crystal & space group & system & method & remark & highest zone-center phonon frequency [cm⁻¹] \\
\hline
Sr2Ag3In & Cm & at 2 GPa & PET-MAD-S 1.6 (machine-learned potential) & without LO-TO splitting & 152 \\